Computed values

1. monoclinic C2 Hf3 N4 Nb3 [Cm]: PET-OMat-S (machine-learned potential) (remark: without LO-TO splitting) highest Γ-point phonon frequency 627 cm^-1